Calculations on GaTa3O9 (Pmc21) with r²SCANh yield an enthalpy of formation of -2.82 eV/atom. With r²SCAN, we obtain for HgSnTeO6 (P-31c) an enthalpy of formation of -1.18 eV/atom. With PBEsol, we obtain for Bi6NbO12 (R-3) an enthalpy of formation of -1.49 eV/atom. With r²SCAN, we obtain for Ca5Ni2As (I4/mcm) an enthalpy of formation of -0.43 eV/atom. With r²SCAN, we obtain for W2Fe3P (P63/mmc) an enthalpy of formation of -0.10 eV/atom. Calculations on Ti3WC4 (Pm-3m) with r²SCAN yield an enthalpy of formation of -0.78 eV/atom. Calculations on BiFe(BO3)2 (R-3) with r²SCAN+U yield an enthalpy of formation of -2.13 eV/atom. Calculations on Y2Ir2In (P4/mbm) with r²SCAN yield an enthalpy of formation of -0.76 eV/atom.